First-principles data

With DFT-LDA, we obtain for Al2GaO6Sc (P-3m1) a calculated min. direct gap of 3.385 eV.
Calculations on a Ni dopant on a Pt site in AgAuPtZn (P4mm) (1-in-8 replacement) with PBEsol+DMFT yield a largest screened d-shell local moment in the paramagnetic phase of 0.136 Bohr magnetons and a largest instantaneous d-shell moment m_inst of 0.962 Bohr magnetons.
Calculations on a neutral Rh antisite on the Mg site (13-fold site) in AgMg6Rh (I4/mmm) (72-atom host supercell, chemical potentials taken from the elemental phases) with DFT (PBEsol) (remark: doubtful) yield a formation energy E_f of 0.19 eV.
With BEEF-vdW, we obtain for Al2Ti (10-10) (P6_3/mmc) (d_slab = 4.4 Å) (remark: doubtful: it includes the strain energy of another functional's geometry) a surface energy γ of 1.62 J/m².
With rVV10, we obtain for a sheet of Cl4GaOTa (C2) (2-layer slab) an electron effective mass m* of 0.72 m₀.
Calculations on AuIrTi (100) (C2/m) (d_slab = 13.1 Å) with HSE06 hybrid DFT yield a vacuum work function of 4.68 eV.
Calculations on a neutral Ga antisite on the Mo site in Ga5Hf2Mo (I4/mmm) (supercell size: 32 atoms) with r2SCAN meta-GGA yield an average outward displacement of the defect's nearest neighbors of 0.055 Å and a maximum host-atom displacement of 0.126 Å.
With r2SCAN+rVV10, we obtain for a neutral Ca antisite on the I site (site 1 of 2) in Ca2HgI4 (R-3m) (28-atom host supercell, chemical potentials taken from the elemental phases) a formation energy E_f of 4.69 eV.
Calculations on Ga2RhSc3 (110) (P4/mmm) (d_slab = 9.3 Å) with r2SCAN meta-GGA yield a surface energy γ of 1.38 J/m².
Calculations on a (10-11) film of zirconium diboride (thickness t ≈ 13 Å) with v2-sregTM yield a calculated E_gap of 0.00 eV.
Calculations on Ni3CdO7 (R-3) with PET-OMAD-S (machine-learned potential) yield a V/N of 11.2 Å³/atom.
Calculations on a P dopant on a S site in Au2BaS4Sn (I222) (1-in-16 replacement) with r2SCAN meta-GGA yield an a of 6.628 Å, a lattice constant b of 7.702 Å, a c of 8.292 Å, a mean distance between the dopant and its 2 nearest neighbours of 2.392 Å and a relative variation of the volume per atom of -1.301 %.
With DFT (PBEsol), we obtain for a neutral Cu antisite on the Al site in AlCuPdRh (F-43m) (32-atom host supercell, chemical potentials taken from the elemental phases) a formation energy E_f of 2.56 eV.
Calculations on CaMg5Se6 (C2/m) with HSE06 hybrid DFT yield a V/N of 21.4 Å³/atom.
With r2SCAN meta-GGA, we obtain for the (10-11) surface of Sc2Hf3N4 (P-3m1) (10.8 Å film) a vacuum work function of 3.40 eV.
With mBEEF, we obtain for MgS2Zn (010) (Pmc2_1) (d_slab = 13.5 Å) a calculated E_gap of 3.47 eV.
Calculations on Br2Cl4PtTl2 (101) (I4/mmm) (d_slab = 17.1 Å) with r2SCAN meta-GGA yield an ionization potential of 6.90 eV.
With SCAN, we obtain for NbO7Y3 (C222_1) a harmonic mean of the directional hole effective masses of 1.878 m₀.
With r2SCAN+D4, we obtain for lithium chloride (P4_2/mnm) a formation enthalpy of -2.09 eV atom⁻¹. Experiment gives LiCl (Fm-3m) a formation enthalpy of -407.5 kJ/mol, or -2.112 eV/atom.
Calculations on FePPd (100) (P4/nmm) (d_slab = 10.8 Å) with HSE06 hybrid DFT yield a magnetic moment per atom of 0.75 Bohr magnetons per atom.
With optB86b-vdW, we obtain for Ir2Rh (001) (Immm) (d_slab = 4.0 Å) (remark: doubtful: it includes the strain energy of another functional's geometry) a surface energy γ of 3.42 J/m².
Calculations on a Re dopant on a Mo site (next to 4 S and 2 Te) in a sheet of Mo2S3Te (1-in-12 replacement) with EV93 (remark: doubtful) yield a vacuum work function of 4.22 eV.
With LAK, we obtain for HfLa6Sc2 (Immm) (remark: doubtful: it includes the strain energy of another functional's geometry) an E_mix (ref. La2Sc and La2Hf, both Immm) of -0.224 meV/atom.
With MVS, we obtain for Au substituting for Zn in BaLa2ZnO5 (I4/mcm) (1 in 4) a total spin moment per cell of 1 Bohr magnetons and a maximum spin magnetic moment on a single atom of 0.415 Bohr magnetons.
With HSE06 hybrid DFT, we obtain for a vanadium dopant on a Ti site in L21 AlCu2Ti (25% V-doped) (remark: doubtful) a total spin moment per cell of 2.305 Bohr magnetons.
With r2SCAN meta-GGA, we obtain for Al3Fe2Ru (110) (P4/mmm) (d_slab = 4.1 Å) a magnetic moment per atom of 0.86 Bohr magnetons per atom.
Calculations on the (100) surface of Ta3Mo (I4/mmm) (4.6 Å film) with DFT-LDA yield a vacuum work function of 4.47 eV.
With PET-OMat-S+D3(BJ) (machine-learned potential), we obtain for P substituting for Se (site 3 of 5) in TiSn4S5Se5 (P3m1) (1 in 15) a substitution energy of 1.66 eV.
Calculations on Pb substituting for Bi (site 2 of 4) in La4Ni3Bi8 (P-4m2) (1 in 16) with DFT-LDA yield an electronic DOS in a window of about ±0.4 eV centered on the Fermi energy of 0.685 states/eV per atom.
Calculations on AuCs2CuSe2 (010) (C2/m) (d_slab = 5.4 Å) with HSE06 hybrid DFT yield a calculated min. direct gap of 2.165 eV.
Calculations on W3MoSi8 (Cmmm) with DFT (PBEsol) yield a formation enthalpy of -0.49 eV atom⁻¹.
With DFT-LDA, we obtain for CN7Zr8 (P4/mmm) an electronic DOS in a window of about ±0.4 eV centered on the Fermi energy of 0.303 states/eV per atom.